Computed values

r²SCAN ΔSCF on r²SCAN+rVV10 geometries predicts that a Cl atom (in Cl3Zr; bonded to Zr) of reacted ZrCl4 (split into Cl3F2Zr (with F2 from the slab, on O and Zn) and Cl (on Zn)) on fluorinated ZnO(10-10) (wurtzite) with F at 11.9 per nm² (coverage 0.75 per nm²) (remark: its lab check passed, but had no case like this; the surface is metastable, as it has a lower form; other products may be lower) has a Cl 2p3/2 core-level binding energy (CLBE, from the surface's pre-adsorption vacuum level, aligned to one measured peak) of 205.15 eV.